{"formula": "Fe2CoNi", "sg": "P4/mmm", "xc": "PET-OMat-S (machine-learned potential)", "remark": "doubtful: the cell is unstable against strain in DFT", "elastic modulus C11 [GPa]": 167.5, "elastic modulus C12 [GPa]": 190.1, "elastic modulus C13 [GPa]": 134.5, "elastic modulus C33 [GPa]": 232.1, "elastic modulus C44 [GPa]": 98.40}